r²SCAN predicts that Si on Ga's site with added H near the interface of amorphous Al2O3 on β-Ga2O3(-201) (2.3 Å into the β-Ga2O3 from interface 1) (remark: one site in one model; shallow levels aren't counted; its depth differs with its charge) has a stable charge across the gap of β-Ga2O3 of 2 e.